DFT results

* Cd<sub>4</sub>BeTe<sub>5</sub> in R3m, no. 160, +2% uniaxial strain along [0001]: DFT-r2SCAN volume per atom 33.0 Å³ per atom
* SbGa<sub>3</sub>Se<sub>4</sub>TeS in Cm, no. 8: DFT-PBEsol volume per atom 26.9 Å³ per atom
* Na<sub>2</sub>Ga<sub>2</sub>OSe<sub>3</sub> in C2, no. 5: DFT-PBEsol volume per atom 22.1 Å³ per atom
* In<sub>2</sub>Al<sub>2</sub>P<sub>3</sub>As in R3m, no. 160, -1% uniaxial strain along [0001]: DFT-PBEsol volume per atom 23.3 Å³ per atom